Crystal	System	Functional	Computed width of the largest electronic gap close to E_F [eV]	Computed energy separation between the highest filled and lowest empty states [eV]
Bi2 Se2 Te1	S-for-Se substitution (6-fold site) in a sheet, substitution level 1/14	N12-SX	1.557	1.557